Simulation summary

SrTaP2O8 (C2/m), +1% biaxial strain in the (001) plane by HSE06 hybrid DFT → calculated energy band gap 0.00 eV
SnHf3O8 (#12) by GAM → lowest q = 0 optical phonon frequency ν_opt (minus sign if imaginary) 80.30 cm^-1
Al2Fe2La2C (#12), (001) plane strained biaxially by +1.6%, remaining dimensions unchanged by HSE06 hybrid DFT → calculated energy band gap 0.00 eV
CuZnSr2O4 (#38) by HISS (remark: doubtful) → calculated energy band gap 2.90 eV